Computed values

a mean-field microkinetic model on optB88-vdW//rev-vdW-DF2 (worse than guessing on published processes) gives thermal ALD of Ru on Ru(10-11) from Ru(CH2CHCHCH2)(PhEt), then O2 (doses: 10 Pa for 2 s then 100 Pa for 10 s, with 5 s purges, PhEt: ethylbenzene) (remark: this model missed its lab check; the precursor already loosens a ligand as it lands; the model has no sink for the precursor's carbon, so any that stays limits growth; saturation is unsure, as dense layers rebuild the surface; self-limited growth) a net number of Ru atoms deposited per unit area per cycle at 200 °C of 1.8 atoms/nm², a net number of Ru atoms deposited per unit area per cycle at 300 °C of 4.2 atoms/nm² and a net number of Ru atoms deposited per unit area per cycle at 400 °C of 6.9 atoms/nm².